First-principles data

According to r²SCAN, Fe3Pt [P63/mmc] has a calculated density of 11.38 g/cm³, a cohesive energy of 5.03 eV atom⁻¹ and a total density of states (TDOS) at EF of 0.722 per eV per atom.